Relaxed structures from a DFT study of the gas-phase addition RuOF4 + HBr → Ru(OH)BrF4

They can include metastable forms and fragments. Learned potentials proposed many of the starting structures.

A free molecule (1 Br, 4 F, 1 H, 1 O and 1 Ru atoms, triplet), relaxed in ωB97X-D3(BJ):
8
pbc="F F F"
Ru -0.005 -0.192 0.417
Br 1.07 -0.988 -1.712
F -0.07 -1.785 1.308
F 1.663 0.175 1.062
F -0.787 0.814 1.713
F -1.646 -0.494 -0.37
O 0.29 1.185 -0.939
H -0.515 1.284 -1.479
